Simulation summary

Compound  Space group  Case  Method  Remark  Result
orthorhombic titanium tin oxide TiSnO₄  P2₁2₁2₁  on the lattice of TiVO4  PBEsol  doubtful: the cells may differ in a second way, such as a distortion that only some of them made, so their differences needn't come from the stated change  calculated smallest direct gap 2.545 eV
Mg2AgGaTe3Se  Cm  -  MN12-SX  -  calculated band gap Eg 2.20 eV
monoclinic Ge₂HfSi₂Ta₃  Pm  -  r²SCAN  -  D(E) averaged from about 0.2 eV below to about 0.2 eV above EF 0.503 states/eV per atom
hexagonal scandium niobium boride Sc₂NbB₆  P6/mmm  +1.8% shear strain between [11-20] and [1-100]  HSE06  -  D(E) averaged from about 0.2 eV below to about 0.2 eV above EF 0.136 states/eV per atom
trigonal S₂Se₅TeZr₄  P3m1  -1% biaxial strain in the (0001) plane  HSE06+D3(BJ)  -  calculated band gap Eg 0.00 eV
trigonal sodium lithium scandium sulfide NaLiSc₂S₄  P3m1  -  r²SCAN  -  mh* (harmonic average over directions) 0.544 m_e
trigonal copper iron aluminum oxide Cu₂FeAlO₄  P-3m1  -  PBEsol  -  D(E) averaged from about 0.2 eV below to about 0.2 eV above EF 0.449 states/eV per atom; spin polarization near the Fermi level -99.93 %; highest spin magnetic moment among all atomic sites 0.993 Bohr magnetons
trigonal Mn₂PbSeTe₂  P3m1  -  HSE06  not the ground state  highest spin magnetic moment among all atomic sites 4.555 Bohr magnetons
orthorhombic strontium palladium boride SrPd₃B  Imma  on the lattice of SrNi3B  HISS  -  D(E) averaged from about 0.2 eV below to about 0.2 eV above EF 0.202 states/eV per atom
tetragonal Ir₈Ni intermetallic  I4/mmm  +1% biaxial strain in the (110) plane  SevenNet-l3i5 (machine-learned potential)  -  strain-induced change in total energy 2.654 meV/atom; mean in-plane stress σ∥ (positive = tensile) 2.909 GPa
monoclinic Cl₂HgO₂Pb₂  C2/m  -1.2% biaxial strain in the (010) plane  r2SCAN+rVV10  -  atomic volume 21.4 Å³/atom
tetragonal scandium iridium nickel germanide ScIrNiGe₂  I-4m2  -  SevenNet-0 (machine-learned potential)  -  formation energy from the elements -0.63 eV per atom